DFT results

- substrate-free HfO₂ film 6 cation layers thick, cut parallel to the (110) plane of the tetragonal P42/nmc crystal, 3.6 × 3.6 × 5.2 Å cell setting, -3% equibiaxial strain, adsorbate-free: r²SCAN+rVV10 (remark: not checked against measurements; it may have no barrier to the lower form; only metastable) mean surface M–(μ_2-O) bond distance 2.01 Å, average Bader charge of surface O_2c -1.26 e, mean surface M–(μ_4-O) bond distance 2.20 Å, average Bader charge of surface O_4c -1.32 e
- wurtzite gallium nitride (No. 186), Asᵢ: r²SCAN with HSE06 band edges (remark: a lower state may be missing; a further charge may be stable) upper limit of the stable charge-state range 3 e, lowest stable charge state q -1 e
- clean copper (111) surface, bis(ethylcyclopentadienyl)ruthenium adsorbed on a full inhibitor layer of benzotriazole (bound by benzotriazole → C6H4N3* + ½ H2; 4.7 per nm²), less one molecule per cell,, supercell area of 1.48 nm²: r²SCAN+rVV10 (remark: not checked against measurements) energy of molecular adsorption, with negative values meaning bound -0.69 eV
- the product complex of the gas-phase ligand exchange MoO2F2 + AlH(CH3)2 → MoH(O)2F + Al(CH3)2F, singlet: ωB97X-D3(BJ) relative entropy at 298 K and 1 bar (vs. separated reactants) -174.1 J/(mol K), length of the additional O-Al bond between the two reactants 1.94 Å, O-Al MBO (additional reactant–reactant bond) 0.51, total Hirshfeld charge of the reactant 1 fragment -0.07 e
- gas-phase ion-pair formation e⁻ + Ga(C5Me5) → Ga⁺ + C5Me5⁻ + e⁻: r²SCAN-D4//ωB97X-D3(BJ) (remark: not checked against measurements) 0 K thermochemical limit for the reaction 8.28 eV
- CH2C adsorbed on Al/Ir-terminated IrAl(110): rev-vdW-DF2 sum of net atomic Bader charges over the adsorbate -0.71 e, ΔΦ_ads at an area of 1.02 nm² per adsorbate -0.29 eV, maximum harmonic vibrational wavenumber of the adsorbate 3074 1/cm
- adsorbed Ta(CH₃OH)(CH₃O)₂(NH₂) on ε-TaN(101̄1) (N termination): rev-vdW-DF2 (remark: this method missed its lab check) reaction energy of formation from solid tantalum and the gases CH₄, H₂O, NH₃ and H₂ -2.33 eV
- wurtzite Al0.67Sc0.33N with Ga on 25% of the cation sites, stress-free, one quasi-random Al20Sc16Ga12N48 cell: r²SCAN+rVV10 ECN of N 3.8, mean bond length of nitrogen atoms 1.961 Å